NiO in P4/nmm by LDA -> density of states within about 0.4 eV of the Fermi energy 0.907 states/eV per atom, largest normal-mode wavenumber at the simulation cell's Brillouin-zone center 637.1 cm^-1
WSnS4 in Imma, -2% equibiaxial strain in (001) by r2SCAN -> density of states within about 0.4 eV of the Fermi energy 0.375 states/eV per atom
ordered Zr0.25Ti0.75Se2 in C222 by PBE -> density of states within about 0.4 eV of the Fermi energy 0.401 states/eV per atom
CoPd3Cu2Sn6 in P-3m1 by r2SCAN (remark: doubtful: the average over energy may be far from the value at the Fermi level itself, and can even change the other way) -> density of states within about 0.4 eV of the Fermi energy 0.482 states/eV per atom
TiVS4 in P-3m1, in the unit cell of HfVS4 by PBE -> density of states within about 0.4 eV of the Fermi energy 0.468 states/eV per atom, DOS spin polarization near EF 61.50 %, largest on-site spin moment 1.132 Bohr magnetons
GeBiSbTe4 in C2/m, -0.8% biaxial strain in the (001) plane by PBEsol (remark: doubtful: the average over energy may be far from the value at the Fermi level itself, and can even change the other way) -> density of states within about 0.4 eV of the Fermi energy 0.437 states/eV per atom
NbWTi2O8 in Immm by PBE -> density of states within about 0.4 eV of the Fermi energy 0.494 states/eV per atom
Mo3VS2Te6 in Pmm2, -3% equibiaxial strain in (010) by rev-vdW-DF2 (remark: doubtful) -> density of states within about 0.4 eV of the Fermi energy 0.334 states/eV per atom, energy relative to the unstrained structure 20.59 meV atom⁻¹